orthorhombic CaLa3Ga2 intermetallic [Pmc2_1] | DFT-r2SCAN | field gradient Vzz (Ca): 0.39 ×10²¹ V/m² | field gradient's asymmetry (Ca): 0.02 | quadrupole coupling size (Ca): 0.387 MHz | highest NQR line (Ca): 0.083 MHz
MnGa2Br2Cl6 [C2/m] | r2SCAN+U+rVV10 | field gradient Vzz (Mn): -1.38 ×10²¹ V/m² | field gradient's asymmetry (Mn): 0.54 | quadrupole coupling size (Mn): 11.0 MHz | highest NQR line (Mn): 3.15 MHz | field gradient Vzz (Ga): -4.92 ×10²¹ V/m² | field gradient's asymmetry (Ga): 0.40
hexagonal Hf3Ni2CuAl3 intermetallic [P-62m] | DFT-r2SCAN | field gradient Vzz (Hf): 13.8 ×10²¹ V/m² | field gradient's asymmetry (Hf): 0.97 | quadrupole coupling size (Hf): 1122 MHz | highest NQR line (Hf): 216 MHz | field gradient Vzz (Ni): 2.45 ×10²¹ V/m² | field gradient's asymmetry (Ni): 0.00
orthorhombic Sc3MgFe intermetallic [Pmma] | DFT-r2SCAN | plasma frequency: 2.18 eV | rms Fermi velocity: 2.28 ×10⁵ m/s | resistivity times mean free path: 27.3 ×10⁻¹⁶ Ω m² | lowest plasma frequency: 1.91 eV | highest plasma frequency: 2.53 eV | resistivity times mean free path along best axis: 25.0 ×10⁻¹⁶ Ω m²
Pd6PtAu5 [Cmmm] | DFT-r2SCAN | colour CIELAB (L*): 82 | colour CIELAB (a*): 1 | colour CIELAB (b*): 6 | colour CIELAB (C*): 6
rhombohedral Ag2AuF (silver gold fluoride) [R3m] | DFT-r2SCAN | states at the Fermi level: 0.15 per eV per atom
VPt5P [P4/mmm] | DFT-r2SCAN | absorption of a small sphere in water (400 to 700 nm): 8.8 μm²/μm³ | absorption of a small sphere in water (700 to 1350 nm): 3.2 μm²/μm³
trigonal AlAcIO6 [P312] | DFT-HSE06 | calculated band gap: 0.5 eV
TiNb3Ga4 [Pmn21] | DFT-r2SCAN | calculated band gap: 0.0 eV
tetragonal NdPt2Ge2 (neodymium platinum germanide) [I4/mmm] | DFT-r2SCAN | volume: 19 Å³/atom
monoclinic C10H13N5OS [C2] | r2SCAN+rVV10 | energy above hull: 241 meV/atom | cohesive energy: 4.65 eV/atom | density: 1.54 g/cm³
orthorhombic Hf6CoZn5 intermetallic [Immm] | DFT-r2SCAN | field gradient Vzz (Co): 0.44 ×10²¹ V/m² | field gradient's asymmetry (Co): 0.69 | quadrupole coupling size (Co): 4.51 MHz | highest NQR line (Co): 0.917 MHz
cubic LaAg4Ga intermetallic [F-43m] | DFT-r2SCAN | field gradient Vzz (La): 0.00 ×10²¹ V/m² | field gradient Vzz (Ag): -9.98 ×10²¹ V/m² | field gradient's asymmetry (Ag): 0.00 | field gradient Vzz (Ga): 0.00 ×10²¹ V/m²
tetragonal Hf2TiZn3 intermetallic [P4/mmm] | DFT-r2SCAN | mean interband ε2 from 800 to 2500 nm: 32
monoclinic LaCePr2N4 (lanthanum cerium praseodymium nitride) [P2/m] | DFT-r2SCAN | nearest neighbours (Ce–N): 2.52 Å | nearest neighbours (Pr–N): 2.59 Å | nearest neighbours (La–N): 2.60 Å
tetragonal SrIrPdGe2 (strontium iridium palladium germanide) [P4/nmm] | DFT-r2SCAN | states at Fermi level with spin-orbit coupling: 0.56 per eV per atom